DFT results

Within DD-RSH-CAM, substitutional erbium in Ge-I is found to have a shortest Er–Ge bond length, q = -1 of 2.79 Å and a magnitude of the Er displacement from its lattice site for defect charge -1 of 1.15 Å.